{"formula": "diamond cubic Si", "case": "C_Si-S_Si pair, charge 0, C3v symmetry, atom: the defect's C, with 3 Si as neighbours", "xc": "r²SCAN", "Einstein frequency along the stiffest axis (all other atoms fixed) [cm-1]": 724, "ν̃_E (intermediate-stiffness axis, all other atoms fixed) [cm-1]": 712, "lowest principal Einstein frequency of the atom with the rest of the lattice held fixed [cm-1]": 337}